First-principles data

## rhombohedral Fe2CoNi intermetallic (space group R3m)
LDA (VWN) results
net magnetic moment μ: 1.8 μB per atom

## Ni2OTe (space group P3m1), on the lattice of Mn2OTe
DFT (PBEsol) results
net magnetic moment μ: 0.4 μB per atom

## hexagonal Co4InTl intermetallic (space group P-6m2)
AM05 results
net magnetic moment μ: 0.7 μB per atom

## Sr2TiMnO6 (space group Fm-3m)
DFT (PBE) results
remark: not the ground state
net magnetic moment μ: 0.3 μB per atom

## NiPd3 (space group Pm-3m)
LAK results
remark: doubtful
net magnetic moment μ: 0.5 μB per atom

## vanadium sulfide VS2, 2D form, in the NbS2 lattice
DFT (PBE) results
net magnetic moment μ: 0.3 μB per atom

## EuPtAlGa2 (space group Imm2)
DFT (r2SCAN) results
net magnetic moment μ: 1.4 μB per atom

## orthorhombic sodium scandium manganese fluoride Na2ScMnF7 (space group Ima2)
DFT (r2SCAN) results
net magnetic moment μ: 0.0 μB per atom

## rhombohedral IrCo3 intermetallic (space group R-3m)
DFT (r2SCAN) results
net magnetic moment μ: 1.6 μB per atom

## tetragonal zirconium chromium boride Zr2CrB2 (space group P4/mbm), under biaxial strain of +3% in the (001) plane, other dimensions fixed
DFT (PBEsol) results
remark: not the ground state
net magnetic moment μ: 0.2 μB per atom

## RbCoTiF7 (space group Cmcm)
DFT (r2SCAN) results
net magnetic moment μ: 0.3 μB per atom

## IrCo (space group R-3m)
DFT (PBE) results
remark: not the ground state
net magnetic moment μ: 0.8 μB per atom